Computed values

compound, space group, case, method, avg. NN distance r_NN [angstrom], shortest Cu–neighbor distance in the first coordination shell [angstrom], maximum first-shell bond length around copper [angstrom]
Au2Cu2In3Sn, Pmm2, "+2% biaxial strain in the (010) plane, other dimensions held", r²SCAN, 2.733, 2.676, 3.134